First-principles data

When the aqueous cleavage of the Si-N bond of Si(NHSiH3)2(OH)-NHSiH3 (a cluster model of silicon nitride) by water (helped by acetic acid) (3 further explicit waters, etchant at 1 mol/L, associative path) is calculated with ωB97M-V/SMD//B3LYP-D4 (remark: this method missed its lab check), the ΔG(separated reactants → reactant complex) at 25 °C is 18.0 kJ/mol, the ΔG at 25 °C from the separated reactants to the first transition state (Si–O bond formation with hydrogen transfer) is 60.0 kJ/mol, the ΔG(INT) vs. separated reactants (adduct, 25 °C) is 26.3 kJ/mol and the ΔGPC relative to isolated reactants (T = 25 °C) is -8.1 kJ/mol.

When an F atom (bonded to S; one of 6 alike) of gaseous sulfur hexafluoride (SF6) (isolated molecule) is calculated with CCSD(T) with a fixed core hole on r2SCAN+rVV10 geometries, the F 1s BE shift (reference: F attached to H in HF vapor) is 0.75 eV.

When gaseous Mn(iPr-amd)2 (name: bis(N,N'-diisopropylacetamidinato)manganese) is calculated with ωB97M-V//ωB97X-D3(BJ) (remark: not checked against measurements; the ion is at best metastable), the adiabatic EA is -0.66 eV and the anion VDE is 0.46 eV.

We ran HSE06-D3(BJ)//r2SCAN+rVV10 with a CCSD(T) cluster correction on the etch step (*O)2SiF(OH) + HF(g) + H2O(g) → (*O)2SiF2 + H2O(g) + H2O(g) (HF replacing OH, with H2O as the proton's relay) on SiO2(0001) (α-quartz, 9.7 geminal SiOH/nm²) (1.44 nm² cell) (remark: r2SCAN+rVV10 missed its lab check on barriers) and found that its activation energy from the adsorbed state is 1.06 eV, its TS energy relative to isolated reactants is 0.16 eV, its reverse barrier height measured from the adsorbed product state is 1.11 eV and its effective activation energy Ea,eff (largest rise from any state to any subsequent state, desorption included) is 1.06 eV.

We ran r2SCAN on a freestanding [100]-oriented nanowire, 1.36 nm in diameter, of TiSi2 in Cmcm (36 atoms per repeat, as Ti12Si24) (remark: magnetic here, unlike the bulk, perhaps spuriously; functionals differ widely on its moments; its moments gain little, and may vanish with more k-points) and found that its largest local magnetic moment on any atom is 0.30 μ_B, its minimum atomic magnetic moment m_min (negative when opposite to the largest moment) is -0.02 μ_B and its sum of local magnetic moments per 36-atom cell is 0.82 μ_B.

When a complex of a vacant C site and a Sc atom occupying a Si lattice site in 4H-SiC (on the hexagonal site of C and the quasi-cubic site of Si, net spin 0 μB at charge -1 and 1 μB at charge -2) is calculated with DD-r2SCAN (remark: the spin is unsure; a lower electronic state was found; such barriers missed their lab check, and real ones can be far lower), the classical barrier to electron trapping by the defect in charge state -1, from configuration-coordinate curves is 0.02 eV and the Marcus barrier for electron capture in charge state -1 is 0.03 eV.

We ran ωB97M-V/SMD//B3LYP-D4 on the scission of the Si-N bond of Si(OH)3-NH2 (a Si3N4 model cluster) by OH⁻ in aqueous solution (6 further explicit waters, etchant at 1 mol/L, associative path) (remark: this method missed its lab check; ωB97M-V's Si-N barriers are far below those from measured etch rates) and found that its ΔG‡(25 °C, largest rise from reactants or any earlier minimum) is 49.5 kJ/mol, its log10 of the reaction rate per bond in 1/s from the Eyring equation at 25 °C with 1 M etchant is 4.1 and its log_10 of the second-order transition-state theory rate constant per bond in M⁻¹ s⁻¹ (25 °C, dilute limit) is 6.9.

We ran r2SCAN+rVV10 on an antiparallel bilayer of CdCl2 on SnSe2 in AbC BaC stacking (sites lettered from the bottom, anions in capitals, strained to a common lattice) (remark: not checked against measurements) and found that its calculated band gap is 1.09 eV.

When one impact of a neutral 50 eV Ar atom on WSe2 in the monolayer limit (incident along the normal, on a line that passes 1.12 Å from Se at the top and 1.16 Å from W 1.7 Å below the top, slab at 0 K) is calculated with r2SCAN molecular dynamics (remark: one trajectory, not a mean), the end-of-run kinetic energy of the non-escaping atoms at t = 548 fs is 9.33 eV, the increase in potential energy at the end of the 548 fs run is 28.00 eV and the final energy loss to the surrounding solid through damping after 548 fs is 5.04 eV.

We ran r2SCAN with HSE06 band edges on a vanadium atom occupying an Al lattice site in ordered In0.5Al0.5P in P-4m2 (in the growth that favours it most, with chemical potentials relative to the elements of -1.72 eV for V and -1.37 eV for Al) (remark: not checked against measurements) and found that its formation energy in the +2 charge state with the Fermi level at the valence band maximum is 1.24 eV, its formation energy in the +1 charge state with the Fermi level at the valence band maximum is 1.08 eV, its formation energy in the 0 charge state with the Fermi level at the valence band maximum is 1.38 eV, its formation energy in the -1 charge state with the Fermi level at the valence band maximum is 3.09 eV, its formation energy in the -2 charge state with the Fermi level at the valence band maximum is 5.84 eV and its defect formation energy E^f for a mid-gap Fermi level is 1.38 eV.

We ran HSE06-D3(BJ)//r2SCAN+rVV10 on the reaction Sc* + 3 F* + 2 CH3CN(g) → Sc vacancy + ScF3(CH3CN)2(g) at a top Sc atom (originally bonded to 5 F) on ScF3(100) at its fivefold site (1.62 nm² cell) (remark: not checked against measurements; includes a rearrangement of the surface; the vacancy's form may be peculiar to r2SCAN+rVV10) and found that its overall reaction energy per atom removed is 3.94 eV.

When an N dangling bond (backed by two Si) with added H near the interface of Si3N4 on the polar faces of Al0.25Ga0.75N (1.8 Å into the amorphous Si3N4 from interface 2, the N face, (000-1), of Al0.25Ga0.75N against Si3N4) is calculated with HISS (remark: one site in one model; shallow levels aren't counted; a lower structure may be missing), the q (E_VBM ≤ EF ≤ E_CBM, Al0.25Ga0.75N) is 0.00 e.

We ran r2SCAN+rVV10 on initially bare tetragonal SrTiO3(001), TiO2-ended, after adsorbing 7.4 HCl per nm² (1.21 nm² cell) (remark: a rebuilt layer, which a real surface needn't reach; from a provisional projection) and found that its Cl–Sr ICOHP averaged over added Cl coordinated to 1 Sr and 1 Ti is -1.00 eV, its mean Sr–Cl bond order ICOBI for added Cl bonded to 1 Sr and 1 Ti is 0.13, its mean ICOHP of Cl–Ti pairs for added Cl bonded to 1 Sr and 1 Ti is -2.91 eV and its ICOBI Cl–Ti bond order averaged over added Cl with 1 Sr and 1 Ti neighbors is 0.51.

When N on O's site next to P on Si's site in ZrSiO4 in I41/amd (charge -1, spin 1/2, about C1 symmetry, nucleus: O with 1 Si at 1.61 Å and 2 Zr at 2.19 to 2.21 Å, 2.21 Å from the atom with the most spin) is calculated with r2SCAN on HSE06 geometries (remark: this charge is never the stable one; the sign means little, as η is near 1), the nuclear quadrupole coupling constant of ¹⁷O is -2.50 MHz.

We ran LAK on r2SCAN geometries on an In atom (bonded to 6 O; 2.66 Å from the defect) at an O vacancy (charge +2; the missing O was bonded to 3 In; nearest metals In at 2.7 Å, In at 2.7 Å, Ga at 2.8 Å, In at 2.9 Å and In at 3.2 Å) in a-InGaO (In:Ga = 1:1) (remark: such values missed their lab check, which had only other elements; a learned potential made the glass) and found that its ¹¹⁵In C_Q is -382 MHz.

When NF3 adsorbed on bare GaAs(110) (coverage 0.74 per nm², intact) is calculated with rev-vdW-DF2//r2SCAN+rVV10 (remark: the same calculation in r2SCAN+rVV10 missed its lab check; at best metastable, as a reacted form is lower in r2SCAN+rVV10), the E_slab+ads − E_slab − E_ads,free is -0.14 eV.